Computed values

Q: What does PBEsol ΔSCF on HSE06 geometries give for an N atom (bonded to 3 Si at 1.72 to 1.76 Å; 2.7 Å from the defect's centre; 0.3 Å into the amorphous SiO2 from the interface) at a regular Si-Si bond with added NH (charge 0; 0.8 Å into the Si from the interface) in a stack of nitrided SiO₂/Si(001) (remark: atoms' shifts narrowly missed their lab check; one small model of the interface)?
A: The ΔBE (N 1s, same atom, with defect minus without) is -0.09 eV, the contribution of initial-state effects to the nitrogen 1s XPS shift compared with the same atom without the defect is -0.19 eV and the N 1s chemical shift due to final-state effects, relative to the same atom in the defect-free system is 0.10 eV.

Q: What does rev-vdW-DF2 give for adsorbed MoO₂Cl₂ on the Si-terminated tetragonal-phase MoSi₂(112) slab with a preadsorbed CH₃ coverage of 6.5 nm⁻² (periodic surface cell of 1.24 square nanometres) (remark: the surface itself rearranges; the layer rearranges into a higher form than its reference, and a lower one may exist; it may split as it lands; the layer has a lower arrangement that the search missed; may include a further rebuilding of the surface)?
A: The minimum adsorbate–surface Mo–Si distance is 2.52 angstrom, the shortest bond from adsorbate Mo to surface Mo is 3.05 angstrom, the minimum adsorbate–surface Cl–Si distance is 2.25 angstrom, the minimum adsorbate–surface O–Si distance is 1.74 angstrom, the minimum adsorbate–surface O–Mo distance is 2.11 angstrom and the length of the longest Mo-Cl bond within the adsorbed species is 2.56 angstrom.

Task: estimate the LDA on r2SCAN+rVV10 geometries result for (0001)-oriented wurtzite AlN between shorted (110)-oriented tungsten electrodes (8 cation planes thick, bcc W strained to fit the film, abrupt single-domain model, polarized from bottom to top, with one N vacancy in the layer of cation plane 3 from the bottom, one per 42 Å², neutral cell) (remark: not checked against measurements).
Answer: vacancy formation energy E_f (N₂ reference at 0 K, no correction) 5.81 eV

Q: What does HSE06-D3(BJ)//r2SCAN+rVV10 with a CCSD(T) cluster correction give for the etch step (*O)2(*S)SiF + HF(g) + NH3(g) → (*O)2SiF2 + *SH + NH3(g) (HF breaking the Si-S back bond, with NH3 as the proton's relay; S in place of one of the site's O neighbours) on low-cristobalite SiO₂(101) carrying 4.9 single silanol (≡Si–OH) sites per nm² (lateral cell size: 1.63 nm²) (remark: r2SCAN+rVV10 missed its lab check on barriers; a proton is already shared or passed in the adsorbed state)?
A: The energy barrier from the adsorbed reactants to the transition state is 1.12 eV and the overall activation energy (maximum energy rise from any state to any later state, desorption included) is 1.33 eV.